Calculated properties

Calculations on trigonal Ta<sub>4</sub>NbVC<sub>2</sub>N<sub>4</sub> (P3m1, trigonal) with GGA-PBE (remark: doubtful: the cell and its end members may not have kept one structure) yield a ΔH<sub>mix</sub> relative to Ta<sub>2</sub>NbCN<sub>2</sub> (P3m1) and Ta<sub>2</sub>VCN<sub>2</sub> (P3m1) of 3.875 meV/atom.